Calculated properties

TiSnPt10P2 in I4/mmm by PET-MAD-S 1.6 (machine-learned potential) (remark: without LO-TO splitting) -> top zone-centre optical mode 326 1/cm
AsAu4Ba4Bi2P in P-6m2 by SevenNet-0 (machine-learned potential) (remark: without LO-TO splitting) -> top zone-centre optical mode 138 1/cm
Ca2Cu2InLaSe6 in Pm by SevenNet-l3i5 (machine-learned potential) (remark: without LO-TO splitting) -> top zone-centre optical mode 186 1/cm
AsBa2O6Ta in Fm-3m by DFT-PBEsol (remark: without LO-TO splitting) -> top zone-centre optical mode 778 1/cm
Ga2Ni3Pd3 in Pmmm by DFT-PBEsol (remark: without LO-TO splitting) -> top zone-centre optical mode 256 1/cm
HfMoNbS6 in R3 by rVV10 (remark: not the ground state; without LO-TO splitting) -> top zone-centre optical mode 344 1/cm
LiZrCoSi in F-43m by DFT-r2SCAN (remark: without LO-TO splitting) -> top zone-centre optical mode 484 1/cm
NiOsSc2 in P4/mmm by DFT-HSE06 (remark: without LO-TO splitting) -> top zone-centre optical mode 341 1/cm
CdHg3S3Te in R3m by PET-OMat-S (machine-learned potential) (remark: without LO-TO splitting) -> top zone-centre optical mode 240 1/cm
Co2IrW in Cmcm by PET-OMat-S (machine-learned potential) (remark: without LO-TO splitting) -> top zone-centre optical mode 268 1/cm
AsCLu3 in Cmcm by DFT-PBEsol (remark: without LO-TO splitting) -> top zone-centre optical mode 479 1/cm
CoGaRuZr in F-43m by DFT-r2SCAN (remark: without LO-TO splitting) -> top zone-centre optical mode 232 1/cm